DFT results

LAK predicts that gallium niobate (GaNbO4) (space group I-4m2) (remark: doubtful) has a conduction-band effective mass of 0.63 m_0.

PBEsol predicts that NaAgS (space group Cmme) has a conduction-band effective mass of 0.37 m_0.

PBEsol gives Cd2SnSe4 (space group I-42m) a conduction-band effective mass of 0.12 m_0.

r2SCAN predicts that K6B2Sb2AsP (space group P1) has a conduction-band effective mass of 0.73 m_0.